DFT results

Task: estimate the r2SCAN result for Zr2Cu2GeSiP2 (P-4m2).
Answer: plasma energy 3.14 eV, rms Fermi velocity ⟨v_F²⟩^(1/2) 6.87 ×10⁵ m/s, ρ<sub>0</sub> × λ 35.6 ×10⁻¹⁶ Ω m², smallest principal plasma frequency 2.05 eV, Drude plasma energy (maximum over directions) 3.56 eV and best-axis ρλ 29.0 ×10⁻¹⁶ Ω m²

Q: What does r2SCAN give for La8PtAu2 (C2/m)?
A: The plasma energy is 2.29 eV, the rms Fermi velocity ⟨v_F²⟩^(1/2) is 2.80 ×10⁵ m/s, the ρ<sub>0</sub> × λ is 27.9 ×10⁻¹⁶ Ω m², the smallest principal plasma frequency is 2.01 eV, the Drude plasma energy (maximum over directions) is 2.45 eV and the best-axis ρλ is 24.9 ×10⁻¹⁶ Ω m².

Task: estimate the r2SCAN result for magnesium silicide (Mg<sub>5</sub>Si<sub>3</sub>) (P4/ncc).
Answer: plasma energy 3.02 eV, rms Fermi velocity ⟨v_F²⟩^(1/2) 4.91 ×10⁵ m/s, ρ<sub>0</sub> × λ 29.0 ×10⁻¹⁶ Ω m², smallest principal plasma frequency 2.07 eV, Drude plasma energy (maximum over directions) 3.39 eV and best-axis ρλ 23.5 ×10⁻¹⁶ Ω m²

Task: estimate the r2SCAN result for Ni2Cu3Al3 (P-62m).
Answer: plasma energy 5.70 eV, rms Fermi velocity ⟨v_F²⟩^(1/2) 7.37 ×10⁵ m/s, ρ<sub>0</sub> × λ 11.7 ×10⁻¹⁶ Ω m², smallest principal plasma frequency 5.68 eV, Drude plasma energy (maximum over directions) 5.75 eV and best-axis ρλ 9.70 ×10⁻¹⁶ Ω m²

Q: What does r2SCAN give for Ho (R-3m)?
A: The plasma energy is 3.00 eV, the rms Fermi velocity ⟨v_F²⟩^(1/2) is 3.86 ×10⁵ m/s, the ρ<sub>0</sub> × λ is 21.8 ×10⁻¹⁶ Ω m², the smallest principal plasma frequency is 1.72 eV, the Drude plasma energy (maximum over directions) is 3.46 eV and the best-axis ρλ is 16.5 ×10⁻¹⁶ Ω m².

Q: What does r2SCAN give for intermetallic HfRh<sub>2</sub>Cu (Fm-3m)?
A: The plasma energy is 4.54 eV, the rms Fermi velocity ⟨v_F²⟩^(1/2) is 4.15 ×10⁵ m/s and the ρ<sub>0</sub> × λ is 10.5 ×10⁻¹⁶ Ω m².

Q: What does r2SCAN give for Fe2NiPt8 (C2/m)?
A: The plasma energy is 3.74 eV, the rms Fermi velocity ⟨v_F²⟩^(1/2) is 3.35 ×10⁵ m/s, the ρ<sub>0</sub> × λ is 14.6 ×10⁻¹⁶ Ω m², the smallest principal plasma frequency is 3.41 eV, the Drude plasma energy (maximum over directions) is 3.96 eV and the best-axis ρλ is 12.8 ×10⁻¹⁶ Ω m².

Q: What does r2SCAN give for Sc5Zn2Bi (I4/mcm)?
A: The plasma energy is 1.74 eV, the rms Fermi velocity ⟨v_F²⟩^(1/2) is 1.86 ×10⁵ m/s, the ρ<sub>0</sub> × λ is 33.9 ×10⁻¹⁶ Ω m², the smallest principal plasma frequency is 1.60 eV, the Drude plasma energy (maximum over directions) is 1.98 eV and the best-axis ρλ is 25.8 ×10⁻¹⁶ Ω m².

Task: estimate the r2SCAN result for indium tantalum niobium sulfide (In<sub>2</sub>Ta<sub>2</sub>NbS<sub>6</sub>) (R32).
Answer: plasma energy 2.11 eV, rms Fermi velocity ⟨v_F²⟩^(1/2) 3.93 ×10⁵ m/s, ρ<sub>0</sub> × λ 44.1 ×10⁻¹⁶ Ω m², smallest principal plasma frequency 0.48 eV, Drude plasma energy (maximum over directions) 2.56 eV and best-axis ρλ 30.0 ×10⁻¹⁶ Ω m²

Task: estimate the r2SCAN result for zirconium aluminum silicide (Zr<sub>3</sub>Al<sub>3</sub>Si<sub>2</sub>) (P-62m).
Answer: plasma energy 2.22 eV, rms Fermi velocity ⟨v_F²⟩^(1/2) 2.70 ×10⁵ m/s, ρ<sub>0</sub> × λ 30.2 ×10⁻¹⁶ Ω m², smallest principal plasma frequency 1.44 eV, Drude plasma energy (maximum over directions) 2.51 eV and best-axis ρλ 23.4 ×10⁻¹⁶ Ω m²

Q: What does r2SCAN give for intermetallic CaY<sub>2</sub>Co (P4/mmm)?
A: The plasma energy is 2.19 eV, the rms Fermi velocity ⟨v_F²⟩^(1/2) is 3.26 ×10⁵ m/s, the ρ<sub>0</sub> × λ is 37.5 ×10⁻¹⁶ Ω m², the smallest principal plasma frequency is 0.52 eV, the Drude plasma energy (maximum over directions) is 2.66 eV and the best-axis ρλ is 25.8 ×10⁻¹⁶ Ω m².

Task: estimate the r2SCAN result for scandium nickel carbide (Sc<sub>2</sub>Ni<sub>6</sub>C) (P4/mmm).
Answer: plasma energy 2.76 eV, rms Fermi velocity ⟨v_F²⟩^(1/2) 2.36 ×10⁵ m/s, ρ<sub>0</sub> × λ 16.6 ×10⁻¹⁶ Ω m², smallest principal plasma frequency 2.10 eV, Drude plasma energy (maximum over directions) 3.04 eV and best-axis ρλ 13.8 ×10⁻¹⁶ Ω m²

Q: What does r2SCAN give for cadmium manganese chromium sulfide (CdMnCrS<sub>4</sub>) (Imma)?
A: The plasma energy is 1.63 eV, the rms Fermi velocity ⟨v_F²⟩^(1/2) is 2.79 ×10⁵ m/s, the ρ<sub>0</sub> × λ is 55.0 ×10⁻¹⁶ Ω m², the smallest principal plasma frequency is 1.32 eV, the Drude plasma energy (maximum over directions) is 1.81 eV and the best-axis ρλ is 46.8 ×10⁻¹⁶ Ω m².

Task: estimate the r2SCAN result for scandium cobalt iridium silicide (ScCoIrSi<sub>2</sub>) (I-4m2).
Answer: plasma energy 4.28 eV, rms Fermi velocity ⟨v_F²⟩^(1/2) 4.76 ×10⁵ m/s, ρ<sub>0</sub> × λ 14.8 ×10⁻¹⁶ Ω m², smallest principal plasma frequency 3.70 eV, Drude plasma energy (maximum over directions) 5.25 eV and best-axis ρλ 10.7 ×10⁻¹⁶ Ω m²

Task: estimate the r2SCAN result for intermetallic Ni<sub>4</sub>Pt<sub>3</sub>Zn (C2).
Answer: plasma energy 4.29 eV, rms Fermi velocity ⟨v_F²⟩^(1/2) 2.98 ×10⁵ m/s, ρ<sub>0</sub> × λ 11.6 ×10⁻¹⁶ Ω m², smallest principal plasma frequency 3.86 eV, Drude plasma energy (maximum over directions) 4.51 eV and best-axis ρλ 10.0 ×10⁻¹⁶ Ω m²

Q: What does r2SCAN give for intermetallic AcGa (Cmcm)?
A: The plasma energy is 2.40 eV, the rms Fermi velocity ⟨v_F²⟩^(1/2) is 3.56 ×10⁵ m/s, the ρ<sub>0</sub> × λ is 35.5 ×10⁻¹⁶ Ω m², the smallest principal plasma frequency is 2.22 eV, the Drude plasma energy (maximum over directions) is 2.66 eV and the best-axis ρλ is 27.4 ×10⁻¹⁶ Ω m².